Formula, Space group, Method, VB1–VB2 splitting [eV]
K5BrCl4, C2/m, r²SCAN+rVV10, 0.09
RbPdF5, No. 74, DFT (r2SCAN), 0.19